Simulation summary

| Formula | Symmetry | Case | Functional | Remark | Result | experimental value |
|---|---|---|---|---|---|---|
| Pb4Hf3TiO12 | Pm | - | DD-r2SCANH | - | calculated widest gap near the Fermi level 4.513 eV; calculated gap between filled and empty levels 4.513 eV | - |
| Hf2MnIn | P4/mmm, No. 123 | - | PET-OMat-S (machine-learned potential) | - | volume 18.9 Å³ per atom | - |
| RbAu3Se2 | P-3m1, No. 164 | - | PET-OMat-S+D3(BJ) (machine-learned potential) | doubtful: it relaxed to a cell whose proportions differ from the given one's by over 8% | shear modulus (Hill average) 8.17 GPa; Young's modulus (Hill average) 21.31 GPa; elastic constant C11 29.12 GPa; elastic constant C12 14.74 GPa; elastic constant C13 14.04 GPa; elastic constant C33 21.49 GPa | - |
| InAlN2 | Pm, No. 6 | C replacing N (site 2 of 8), doped with 6.25% carbon | HSE06 | doubtful: the run may have ended in a false, metastable or unconverged electronic or spin state | calculated widest gap near the Fermi level 1.336 eV; calculated gap between filled and empty levels 0.000 eV; net spin moment of the cell 0.000 μB; largest spin moment on one atom 0.000 μB | Al0.5In0.5N (alloy, wurtzite, P63mc): optical gap 2.56 eV (film, sputtered on sapphire, degenerate n-type 10^20-10^21 cm-3, Burstein-Moss shifted) |
| MnPd9Au2 | P4/mmm | Ni substituting for Au, 1 in 8 | r2SCAN | - | substitution energy 0.42 eV | - |
| Sr3YPd8 | Cm, No. 8 | neutral missing Pd atom (site 3 of 4), 36-atom cell, μ_i = μ_i(pure element) | PBEsol | - | formation energy 1.99 eV | - |
| Rb2LiCrI6 | P-3m1 | (10-10) surface, 13.6 Å film | r2SCAN+rVV10 | - | largest spin moment on one atom 3.178 μB | - |
| andalusite (Al2SiO5) | - | Cd replacing Al (5-fold site), 1 out of 8 | LDA | doubtful: it includes the strain energy of another functional's geometry | substitution energy 8.23 eV | - |
| CaPd2Zn2 (100) surface | I4/mmm, No. 139 | slab thickness = 8.2 Å | HSE06 | - | density of states within about 0.2 eV of the Fermi level 0.290 states/eV per atom | - |
| Na3Ca2TaO6 (001) surface | Fddd, No. 70 | slab thickness = 14.6 Å | optB88-vdW | doubtful: it includes the strain energy of another functional's geometry | surface energy 1.25 J/m² | - |
| Li2NbOsO6 | R-3 | V substituting for Os, 1 in 4 | r2SCAN | not the ground state; doubtful | substitution energy -4.62 eV | - |
| Rb2ReBr6 (111) surface | Fm-3m, No. 225 | slab thickness = 12.1 Å | r2SCAN | not the ground state | calculated band gap 1.82 eV | - |
| Rb2Te5 (110) surface | C2/m, No. 12 | slab thickness = 6.7 Å | rMS-RPBEl | - | electron affinity 2.36 eV | - |
| Ag2Cu5 (100) surface | I4/mmm, No. 139 | slab thickness = 5.5 Å | PBEsol | - | calculated band gap 0.00 eV | - |
| InB4N4P | R3m | - | r2SCAN+rVV10 | - | density of states within about 0.4 eV of the Fermi level 0.127 states/eV per atom | - |
| Sn2PtSe6 | P-31m, No. 162 | - | rVV10 | - | electron effective mass 0.10 electron masses | - |